[r2SCAN meta-GGA] CuPtRhMn [#47]: volume = 13.7 Å^3/atom
[r2SCAN meta-GGA] V3SiN [#63]: B0 = 237 GPa
[r2SCAN meta-GGA] Cs2LaGdO4 [P-3m1]: volume = 20.1 Å^3/atom
[r2SCAN meta-GGA] AuRhNi14 [#38]: rhodium site moment = 0.65 μ_B, gold site moment = 0.11 μ_B